Calculated properties

[r2SCAN with HSE06 band edges] CuGaOS (space group P2₁/c), point defect Si_Ga, at the allowed chemical potentials that minimize its formation energy: defect formation energy of the +1 charge state for EF at the valence band edge = 1.33 eV, defect formation energy of the 0 charge state for EF at the valence band edge = 2.64 eV
[r2SCAN+U] BaTm2CoO5 (space group Pnma), (001) surface, ending in Co over 2 O: surface energy per unit area = 1.43 J m⁻²
[r2SCAN+rVV10 with HSE06 band edges] luzonite-type In3GaAs4 (space group P-43m), Mg on Ga's site: acceptor ionization energy (0/-1) = 0.03 eV, (0/-1) CTL below the CBM = 0.55 eV
[DFT (r2SCAN)] Ti₆Pb₂O (space group P3̄m1), (0001) surface plane, O-terminated, with Pb beneath: work function φ = 4.23 eV
[DFT (r2SCAN)] CaAuGa (space group Pnma), point defect v_Au×, in the gold-rich limit: unrelaxed formation energy E_f = 2.24 eV
[DFT (r2SCAN)] Ba2Cu(BO3)2 (space group C2/m), (001) surface, ending in Ba over 2 O: shift of the outer Ba atoms toward the vacuum, relative to the slab midplane = -0.07 Å
[r2SCAN+rVV10 with HSE06 band edges] CdZn₃Se₄ (space group P4̄m2), point defect Nd_Cd (remark: 4f levels left out): (+1/0) CTL above the VBM = 2.09 eV, donor ionization energy (+1/0) = 0.02 eV
[DFT (r2SCAN)] AgRh(SO₄)₂ (space group C2/m), (101) surface plane, O-terminated, with 3 O beneath, from the bulk band edges: IP = 7.14 eV
[hybrid DFT (HSE06)] GaPoBr (space group P21/c), Ga vacancy: (-1/-2) CTL above the VBM = 1.79 eV, (-1/-2) CTL below the CBM = 0.40 eV, (-2/-3) CTL above the VBM = 1.87 eV, (-2/-3) CTL below the CBM = 0.32 eV
[RPA+ on HSE06's orbitals] SiC, He migration by the interstitial mechanism, 4H, charge 0 (remark: this method missed its lab check): hopping barrier within the (0 0 1) plane = 2.17 eV
[r2SCAN+rVV10 with HSE06 band edges] Mg4Te3S (space group Pmn21), interstitial S, in the growth that favours it most: defect formation energy of the +1 charge state for EF at the valence band edge = 1.30 eV, defect formation energy of the 0 charge state for EF at the valence band edge = 1.96 eV, defect formation energy of the -1 charge state for EF at the valence band edge = 4.00 eV, defect formation energy of the -2 charge state for EF at the valence band edge = 6.12 eV
[hybrid DFT (HSE06)] α-alumina (space group R3̄c), Ca_Al–Ca_Al complex (remark: the host may rearrange around Ca_Al–Ca_Al(+2); shallow levels aren't counted): highest charge state in which the defect is stable = 2 e
[r2SCAN+U] Y₂MgVO₆ (space group P2₁/c), (010) surface plane, terminated by 2 O, with Y beneath: occupied surface-state level above the bulk VBM = 0.39 eV, directionally averaged tensile surface stress = 0.6 N/m
[DFT (r2SCAN)] Ti2AlN (space group P63/mmc), (10-10) surface, ending in half a plane of N over Ti2Al: work function φ = 4.34 eV
[r2SCAN with HSE06 band edges] Sr7Zr(BO3)6 (space group R-3), Zr vacancy: ZPL position for electron capture by a center of charge -3 = 2.89 eV, E_rel (e⁻ capture at q = -3) = 1.44 eV, mean phonon energy Eph for capture of an electron by the -3 charge state = 76 meV, classical nonradiative multiphonon (NMP) barrier for electron capture in charge state -3 = 0.37 eV, PL peak position for radiative electron capture by the -3 charge state = 1.45 eV, luminescence band width at 300 K for capture of an electron by the defect with charge -3 = 0.82 eV
[hybrid DFT (HSE06)] SrCuF₄ (space group I4/mcm), (101) surface plane, F-terminated, with Cu beneath, from the bulk band edges: CBM depth below vacuum = 3.44 eV